Q: What does r2SCAN+rVV10 with HSE06 band edges give for R3m BaTiO3(11-20) on C2/m Sb2AsS2(20-1)?
A: The valence band offset ΔE_v (positive if lower in Sb₂AsS₂) is -3.09 eV and the conduction band offset ΔE_c (positive if lower in Sb₂AsS₂) is -0.03 eV.

Q: What does r2SCAN+rVV10 give for fcc Co(111) on top of corundum-type Mg₄Nb₂O₉(0001)?
A: The d_min (film–substrate) is 2.76 Å and the interface dipole potential is 1.43 eV.

Task: estimate the r2SCAN+rVV10 result for Rh(111) in contact with orthorhombic perovskite-structured LaScO₃(100) (remark: this method failed a lab check: a work of adhesion's change between two substrates).
Answer: separation work 1.61 J m⁻², work of adhesion (limited to the metal's work of cohesion) 1.61 J m⁻² and contact angle (CA) 113 degrees

Task: estimate the r²SCAN result for Au/GaAs junction, Au(001) on GaAs(001), with Al_Ga at the interface (0.78×10¹⁴ per cm²) (remark: an idealized interface; this method failed its lab check on Si and Ge).
Answer: ΔE_seg (GaAs bulk → interface) -0.14 eV and ΔSBH for electrons (doped − undoped) 0.01 eV